DFT (PBEsol) run on GaAlS2Se(010) surface (Cm, #8), 9.3-Å-thick slab (remark: doubtful: the cells may differ in a second way, such as a distortion that only some of them made, so their differences needn't come from the stated change) finished: surface energy per unit area = 0.49 J/m^2
r²SCAN+SOC run on Y4RuCu3 intermetallic (P4/mmm, #123), (110) slab, 9.6-Å-thick slab (remark: doubtful: it includes the strain energy of another functional's geometry) finished: surface energy per unit area = 1.25 J/m^2
DFT (PBEsol) run on HfPdNi (I4mm), (110) surface, 4.6 Å film finished: surface energy per unit area = 1.72 J/m^2
BEEF-vdW run on hafnium titanium carbide (Hf2TiC2) (C2/m, #12), (001) slab, 17.6-Å-thick slab (remark: doubtful: it includes the strain energy of another functional's geometry) finished: surface energy per unit area = 2.10 J/m^2
HSEsol run on Ti6C2O (P42/mnm), (001) surface, 13.7 Å film (remark: doubtful: it includes the strain energy of another functional's geometry) finished: surface energy per unit area = 3.54 J/m^2
DFT (PBEsol) run on Zr2TiO6 (P42/mnm), (001) surface, 14.1 Å film finished: surface energy per unit area = 1.92 J/m^2
PET-OMAD-S (machine-learned potential) run on Rh2In2Sn intermetallic (P-3m1, #164), (10-10) slab, 3.8-Å-thick slab finished: surface energy per unit area = 1.52 J/m^2
PET-OMat-S (machine-learned potential) run on MnSnSb2O8(010) surface (Cmmm, #65), 3.4-Å-thick slab (remark: not the ground state) finished: surface energy per unit area = 0.70 J/m^2
hybrid DFT (HSE06) run on MgZnIn (P-6m2), (11-20) surface, 11.6 Å film (remark: doubtful: it includes the strain energy of another functional's geometry) finished: surface energy per unit area = 0.57 J/m^2
r²SCAN+D3(BJ)+SOC run on V2MoAu intermetallic (P4/mmm, #123), (110) slab, 4.4-Å-thick slab finished: surface energy per unit area = 2.51 J/m^2
MS1 run on scandium titanium nitride (ScTi2N2) (Immm, #71), (010) slab, 8.2-Å-thick slab (remark: doubtful: it includes the strain energy of another functional's geometry) finished: surface energy per unit area = 1.78 J/m^2
r²SCAN+rVV10 run on Pb3SnS4 (P21/m), (010) surface, 4.1 Å film finished: surface energy per unit area = 0.30 J/m^2